PET-OMAD-S (machine-learned potential) run on InGa₂P₂Bi in P3m1 finished: volume = 25.4 Å3/atom
DFT-PBE run on IrOsS₄ in P2/m, constrained to the OsIrSe₄ lattice finished: D(E) averaged from about 0.2 eV below to about 0.2 eV above EF = 0.955 states/eV per atom
revPBE run on mu-Co₆Nb₇, uniaxial strain ε = +1% along [0001] finished: theoretical electronic band gap = 0.00 eV
DFT-PBEsol run on SnHfO₄ in P2₁/c, uniaxial strain ε = +2% along [001] finished: strain energy Es = 2.570 meV/atom, longitudinal stress in uniaxial tension (+) or compression (−) = 3.434 GPa
rev-vdW-DF2 run on GeO in P4/nmm finished: crystal density = 5.160 g/cm³, average nearest-neighbour interatomic distance = 2.081 Å, length of lattice vector a = 3.604 Å, unit cell dimension c = 4.391 Å, mean Ge-site bond distance (CN = 4) = 2.081 Å
PBE+D3(BJ) run on ordered InSe₀.₅S₀.₅ in R3m, uniaxial strain ε = -1.5% along [0001] finished: mean ε_trans = 0.260 %
MACE-MPA-0 (machine-learned potential) run on CuMgCaS₃ in P6̄, uniaxial strain ε = +3% along [0001] finished: strain energy Es = 4.713 meV/atom, longitudinal stress in uniaxial tension (+) or compression (−) = 2.373 GPa
DFT-HSE06 run on Zr₂HfGeO₈ in Imm2 finished: theoretical minimum vertical band gap = 3.725 eV
DFT-PBE run on Ga₆Fe₆Mn in Immm finished: maximum atom-resolved spin moment = 3.630 μ_B
DFT-PBE run on TiRuSr₂O₆ in P4/mmm, biaxial ε∥ = -0.8%, (001) plane (remark: doubtful) finished: net magnetization = 0.07 μ_B/atom
PBE+D3 run on Li₂Na₂OS in R3m (remark: doubtful: it includes the strain energy of another functional's geometry) finished: formation enthalpy = -1.30 eV per atom
rigid-ion Morse (force field) run on BaSrTi2O6 in Imm2, +1.5% biaxial strain in the (001) plane (remark: doubtful) finished: volume = 12.7 Å3/atom
DFT-PBE run on Al₂YLuO₆ in R32, at 3 gigapascals finished: theoretical minimum vertical band gap = 5.310 eV
MACE-MPA-0 (machine-learned potential) run on SnAuAg in I4mm finished: elastic modulus C44 = 13.48 GPa, Poisson's ratio (Voigt–Reuss–Hill average) = 0.427
LAK run on FeBiSe₃ in R3m finished: D(E) averaged from about 0.2 eV below to about 0.2 eV above EF = 0.320 states/eV per atom, spin polarization P close to the Fermi level = 11.10 %, maximum atom-resolved spin moment = 2.977 μ_B
DFT-PBEsol run on SnLa₃ in Pm3̄m finished: D(E) averaged from about 0.2 eV below to about 0.2 eV above EF = 1.316 states/eV per atom, average vF = 3.365 10⁵ m/s
DFT-PBE run on TiCs₂PAs in Immm, constrained to the Cs₂ZrPAs lattice finished: average nearest-neighbour interatomic distance = 2.977 Å, mean Ti-site bond distance (CN = 4) = 2.626 Å
PET-OMAD-S (machine-learned potential) run on ordered W₀.₅Mo₀.₅Al₅ in P312, shear strain of +1.12% between the [112̄0] and [11̄00] directions finished: strain energy Es = 0.497 meV/atom, shear component of the stress tensor = 0.967 GPa
DFT-r2SCAN run on NiCoGeSi in Pmc2₁, biaxial ε∥ = -2.25%, (100) plane finished: theoretical electronic band gap = 0.00 eV
DFT (LDA) run on ordered MoSe₀.₅Te₁.₅ in Pm, biaxial ε∥ = -1%, (001) plane finished: volume = 23.4 Å3/atom
DFT-PBEsol run on NiHfGe in F4̄3m, biaxial ε∥ = -2%, (001) plane finished: lowest q = 0 optical phonon frequency ν_opt (minus sign if imaginary) = 190.7 cm⁻¹
PET-OMAD-S (machine-learned potential) run on ordered Sn₀.₂Si₀.₃Ge₀.₅ in Imm2, biaxial ε∥ = +2%, (001) plane finished: strain energy Es = 5.500 meV/atom, mean in-plane normal stress in the tension-positive convention = 1.786 GPa
DFT-PBE run on Ru₄CSi₃ in R3 finished: formation enthalpy = -0.21 eV per atom
HSE03 run on AlScO₃ in R32, ordered R3 structure with 29% unlike-atom pairs finished: theoretical electronic band gap = 5.84 eV
DFT-PBEsol run on GaAlIn₄As₂Sb₄ in Cm, biaxial ε∥ = +0.5%, (010) plane finished: volume = 30.6 Å3/atom
DFT-PBEsol run on Al₂GaInSb₄ in P1, ordered Cm structure with 54% unlike-atom pairs finished: E − E(Cm order, 46% unlike pairs) = 1.702 meV/atom
PET-MAD-S 1.6+D3(BJ) (machine-learned potential) run on InAl₃B₂N₆ in P1 finished: volume = 9.2 Å3/atom
DFT-PBEsol run on LuBiAl2O6 in R3, +2.4% biaxial strain in the (0001) plane finished: theoretical electronic band gap = 2.61 eV
RPBE run on TaMoCo6 in P4/mmm (remark: doubtful: it includes the strain energy of another functional's geometry) finished: formation enthalpy = -0.09 eV per atom
DFT-PBEsol run on HfZrSe2Te2, sheet finished: D(E) averaged from about 0.2 eV below to about 0.2 eV above EF = 0.227 states/eV per atom
SevenNet-l3i5 (machine-learned potential) run on NbZrPb₂O₆ in Pmm2 (remark: without LO-TO splitting) finished: ω_max(Γ) = 600 cm⁻¹
DFT-PBE run on ordered TiSe₁.₅S₀.₅, nanosheet, biaxial strain ε∥ = +1.5% finished: ionization potential (IP) = 6.27 eV